DFT results

| formula | space group | case | theory | result |
|---|---|---|---|---|
| TiZnB | P-3m1 | - | HISS | electronic DOS in a window of about ±0.2 eV centered on the Fermi energy 0.241 states/eV per atom |
| ZrNiCuAl | F-43m, no. 216 | +0.75% (001) biaxial strain | DFT-LDA | electronic DOS in a window of about ±0.2 eV centered on the Fermi energy 0.456 states/eV per atom; Fermi-surface average of v_F 3.760 10⁵ m/s |
| Ca2RhAgN | P4/mmm, no. 123 | - | HSE | electronic DOS in a window of about ±0.2 eV centered on the Fermi energy 0.346 states/eV per atom; G_Hill 43.03 GPa; VRH Young's modulus 109.1 GPa; elastic stiffness c11 120.5 GPa; elastic stiffness c12 22.77 GPa; elastic stiffness c13 45.12 GPa |
| Hf3Te | Pm-3n, no. 223 | - | GGA-PBEsol | electronic DOS in a window of about ±0.2 eV centered on the Fermi energy 1.104 states/eV per atom |